SnGeO4 in P-421m, neutral H interstitial, 24-atom cell by PBEsol → max. displacement of host atoms 0.354 Å
Hf3S5Se in P3m1, neutral Se interstitial, 36-atom cell by r2SCAN+D3(BJ) (remark: doubtful: the cell, or its vacuum, may be too small for this result) → max. displacement of host atoms 1.161 Å
stishovite (silicon(IV) oxide), neutral fluorine in an interstitial position, 24-atom supercell by PBEsol → max. displacement of host atoms 0.724 Å
wurtzite indium mononitride in P63mc, neutral hydrogen in an interstitial position, 36-atom supercell by PBE → max. displacement of host atoms 0.675 Å
tetragonal NiSi3P4 in I-42m, neutral interstitial phosphorus, 32-atom supercell by r2SCAN → max. displacement of host atoms 0.881 Å
orthorhombic LiCr3O8 in Pnnm, neutral oxygen vacancy defect (site 1 of 3), 48-atom supercell by r2SCAN (remark: not the ground state) → max. displacement of host atoms 0.548 Å
tetragonal Cu2As in P4/nmm, neutral nitrogen in an interstitial position, 24-atom supercell by PBEsol → max. displacement of host atoms 0.484 Å
tetragonal copper monoxide (CuO) in P42/mmc, neutral nitrogen in an interstitial position, 32-atom supercell by PBEsol → max. displacement of host atoms 1.018 Å
Sc2InGaO6 in R3, neutral Ga interstitial, 40-atom cell by PBEsol → max. displacement of host atoms 1.589 Å
ZrO2 in P42/nmc, neutral Zr interstitial, 24-atom cell by r2SCAN → max. displacement of host atoms 0.192 Å
hexagonal TaNbCo6 in P-6m2, neutral hydrogen in an interstitial position, 24-atom supercell by r2SCAN → max. displacement of host atoms 0.033 Å
hexagonal Ge5Si in P63mc, neutral lithium in an interstitial position, 48-atom supercell by PBE → max. displacement of host atoms 0.070 Å
tetragonal BST 50/50 (BaSrTi2O6) in P4/mmm, neutral hydrogen in an interstitial position, 30-atom supercell by PBE → max. displacement of host atoms 0.680 Å
RuCoNi2Si8 in P4/mmm, neutral Si interstitial, 24-atom cell by PBE → max. displacement of host atoms 0.397 Å
orthorhombic ZrTiSi2 in Pmn21, neutral interstitial silicon, 32-atom supercell by PBE → max. displacement of host atoms 0.322 Å
monoclinic SrZrNi4P4 in C2/m, neutral oxygen in an interstitial position, 30-atom supercell by PBEsol → max. displacement of host atoms 0.618 Å